Calculated properties

## Ag₂Cu₃In (#156), neutral v_Cu (site 3 of 6), 48-atom supercell
PBEsol results
density of states within about 0.4 eV of the Fermi level: 0.316 states/eV per atom